Simulation summary

We ran GGA-PBEsol on Co₂GePt₂Si₃ (Pm) and found that its mean distance from the Co site to its 10 nearest neighbours is 2.510 Å.
When Co₂PdPtSi₄ (Pm) is calculated with GGA-PBE, the mean distance from the Co site to its 10 nearest neighbours is 2.579 Å.
When Co₂NiPtSi₄ (Pm) is calculated with GGA-PBE, the mean distance from the Co site to its 10 nearest neighbours is 2.504 Å.
We ran GGA-PBE on CoGeSi₃Ti (C2) and found that its mean distance from the Co site to its 10 nearest neighbours is 2.638 Å.
We ran GGA-PBEsol on Co₃GePdSi₃ (Pm) and found that its mean distance from the Co site to its 10 nearest neighbours is 2.518 Å.
We ran GGA-PBEsol on Co₂GeNi₂Si₃ (Pm) and found that its mean distance from the Co site to its 10 nearest neighbours is 2.478 Å.
We ran GGA-PBEsol on CoGePtSi (Pm) and found that its mean distance from the Co site to its 10 nearest neighbours is 2.536 Å.
When CoPdPt₂Si₄ (Pm) is calculated with GGA-PBE, the mean distance from the Co site to its 10 nearest neighbours is 2.566 Å.
We ran GGA-PBE on ordered CoGe₀.₅Si₀.₅ (P2₁/m) and found that its mean distance from the Co site to its 10 nearest neighbours is 2.551 Å.
When Co₂Ge₄NiZr (Pm) is calculated with GGA-PBEsol, the mean distance from the Co site to its 10 nearest neighbours is 2.648 Å.
We ran GGA-PBE on Co₃IrSi₄ (Pm) and found that its mean distance from the Co site to its 10 nearest neighbours is 2.533 Å.